DFT results

Crystal & Space group & System & Theory & Average volume per atom [Å3/atom] \\
\hline
BeCdHgTe3 & P3m1 & - & PET-OMat-S (machine-learned potential) & 31.8 \\
zinc blende BeS & - & -3% biaxial strain in the (001) plane & GGA-PBEsol & 13.6 \\